Simulation summary

TaNb5S6 (P-31m)
functional: r²SCAN
formation enthalpy: -1.1 eV per atom

HfZrAuAg (P4mm, #99)
functional: PET-MAD-S 1.6 (machine-learned potential)
formation enthalpy: -0.3 eV per atom

Co$_{2}$In$_{3}$ (P$\bar{3}$m1, #164)
functional: DFT-LDA
formation enthalpy: 0.0 eV per atom

BeTe (P4$_{2}$/mnm, #136)
functional: r²SCAN
formation enthalpy: -0.4 eV per atom

TlAlPAs (P3m1, #156)
functional: DFT-LDA
formation enthalpy: -0.1 eV per atom

HfTa$_{3}$Si$_{2}$ (Fmm2, #42)
functional: PET-OMat-S (machine-learned potential)
formation enthalpy: -0.6 eV per atom

ZnV$_{2}$N$_{4}$ (Fd$\bar{3}$m, #227)
functional: MACE-MPA-0 (machine-learned potential)
formation enthalpy: -0.5 eV per atom

Mg4P2O (I4/mmm)
functional: DFT-LDA
formation enthalpy: -1.3 eV per atom

Ga$_{5}$P$_{3}$As$_{2}$ (I$\bar{4}$m2, #119)
functional: GGA-PBEsol
formation enthalpy: -0.4 eV per atom

Ac2NTeI (C2/m)
functional: GGA-PBEsol
formation enthalpy: -1.6 eV per atom

NbPtNi$_{4}$ (F$\bar{4}$3m, #216)
functional: GGA-PBEsol
formation enthalpy: -0.4 eV per atom

Ga6PAs2Sb3 (P3m1)
functional: r²SCAN+D4
formation enthalpy: -0.3 eV per atom

TiIrNiZn (I$\bar{4}$m2, #119)
functional: r²SCAN
formation enthalpy: -0.6 eV per atom

TaV2S5Se (P3m1)
functional: HSE06+D3(BJ)
remark: doubtful
formation enthalpy: -1.1 eV per atom

Lu3GaN (Pm-3m)
functional: r²SCAN
formation enthalpy: -1.1 eV per atom

Li$_{9}$NS$_{3}$ (Pm$\bar{3}$m, #221)
functional: DFT-LDA
remark: doubtful: it includes the strain energy of another functional's geometry
formation enthalpy: -1.2 eV per atom